{"formula": "(0001) beta-Si3N4 surface", "sg": "P63/m, hexagonal", "case": "7.2 Å film", "experiment": "Si3N4 (phase not stated): mean surface energy = 1.8 J/m² (clean powder)", "xc": "PBEsol+D3(BJ)", "remark": "doubtful: it includes the strain energy of another functional's geometry", "surface energy [J/m2]": 3.44}
{"formula": "Y2Ga2AlN5", "sg": "Cm, monoclinic", "xc": "LAK", "remark": "doubtful: it includes the strain energy of another functional's geometry", "formation energy [eV/atom]": -0.94}
{"formula": "ScInAlN3", "sg": "Imm2, orthorhombic", "xc": "DFT (PBE)", "hole mass (harmonic mean over directions) [m_e]": 0.491}
{"formula": "(001) Hf2TiN3 surface", "sg": "Immm, orthorhombic", "case": "4.7 Å film", "xc": "DFT (PBEsol)", "surface energy [J/m2]": 3.21}
{"formula": "TaMoSe4", "sg": "P-6m2, hexagonal", "case": "As_Se center (next to 3 Mo), 1 in 16", "xc": "rVV10", "remark": "doubtful", "density of states within about 0.4 eV of the Fermi level [states/eV per atom]": 0.497}
{"formula": "MgCd2ZnS4", "sg": "P3m1, trigonal", "case": "Mn_Zn center, 1 in 4", "xc": "r2SCAN+rVV10", "calculated widest gap near the Fermi level [eV]": 1.874, "calculated gap between filled and empty levels [eV]": 1.874}
{"formula": "In6Ga2Se6TeS", "case": "sheet", "xc": "DFT (PBEsol)", "remark": "doubtful", "ionization energy [eV]": 5.84}
{"formula": "(110) B2 MnRh surface", "case": "12.7 Å film", "xc": "DFT (PBEsol)", "net magnetic moment [μB/atom]": 2.04}